DFT results

AlGa3P3N [R3m] by GGA-PBEsol → enthalpy of formation -0.4 eV atom⁻¹
Ir2PtNiSi4 [Pm], +2.4% uniaxial strain along [100] by GGA-PBE → atomic volume 14 Å³ per atom